First-principles data

[PBEsol ΔSCF on r2SCAN geometries] orthorhombic Hf0.5Zr0.5O2 between TiN(111) electrodes, Hf atom (bonded to 5 O at 2.05 to 2.42 Å and 1 Ti at 3.03 Å; 3.8 Å from the defect's centre; 2.7 Å into the orthorhombic Hf0.5Zr0.5O2 from the electrode's outer plane that the polarization points away from) at F on O's site (1.4 Å outside the electrode's outer plane that the polarization points away from) in a stack (remark: atoms' shifts narrowly missed their lab check; one small model of the interface; atoms move off their sites; the stack's own moments are left out; a final state screened by an electron from the metal, up to 1 eV under the poorly screened one; the oxide's binding energies are probably too high): Hf 4f XPS binding energy difference (solid vs. Fermi level minus gas-phase HfF4 vs. vacuum level) = -8.99 eV